one Ta atom on free-standing monolayer h-BN with a single B vacancy, at the transition state for passing through
functional: r2SCAN+rVV10
energy penalty for distorting the sheet: 0.94 eV

Ru adatom on a free-standing 1T-HfSe2 monolayer containing a single top-layer Se vacancy, saddle-point geometry for through-sheet diffusion
functional: r2SCAN+rVV10
energy penalty for distorting the sheet: 1.11 eV

one Ag atom on free-standing monolayer h-BN with a four-atom hole (one N and its three neighbours), at the transition state for passing through
functional: r2SCAN+rVV10
energy penalty for distorting the sheet: 0.84 eV

one Ga atom on free-standing monolayer h-BN with a single B vacancy whose 3 rim atoms are replaced by O, saddle-point geometry for through-sheet diffusion
functional: r2SCAN+rVV10
energy penalty for distorting the sheet: 6.48 eV

one antimony atom on free-standing monolayer 1H-TaS2 with oxygen in place of one sulfur of the upper face, saddle-point geometry for through-sheet diffusion
functional: rev-vdW-DF2
energy penalty for distorting the sheet: 5.80 eV

single Ni adatom on a free-standing pristine 1T-ZrS2 monolayer, saddle-point geometry for through-sheet diffusion
functional: r2SCAN+rVV10
energy penalty for distorting the sheet: 1.80 eV

single Li atom on S-deficient freestanding monolayer 1H-WS2, one S atom removed from the top surface, saddle-point geometry for through-sheet diffusion
functional: r2SCAN+rVV10
remark: the path crosses beside the opening
energy penalty for distorting the sheet: 2.72 eV

single Fe atom on a freestanding h-BN sheet, one layer thick, with a divacancy, saddle-point geometry for through-sheet diffusion
functional: r2SCAN+rVV10
energy penalty for distorting the sheet: 0.97 eV

one Au atom on free-standing pristine monolayer 1H-TaS2, at the transition state for passing through
functional: rev-vdW-DF2
energy penalty for distorting the sheet: 5.10 eV

single Ca atom on free-standing monolayer 1H-MoS2 with a V_MoS3 vacancy complex (one Mo and three neighbouring S, cut from the upper face), saddle-point geometry for through-sheet diffusion
functional: r2SCAN+rVV10
energy penalty for distorting the sheet: 1.96 eV

one Zr atom on free-standing pristine hexagonal bilayer SiO2, at the transition state for passing through
functional: r2SCAN+rVV10
energy penalty for distorting the sheet: 0.71 eV

Ag adatom on a free-standing 1T-PtS2 monolayer containing a single top-layer S vacancy, saddle-point geometry for through-sheet diffusion
functional: r2SCAN+rVV10
energy penalty for distorting the sheet: 4.92 eV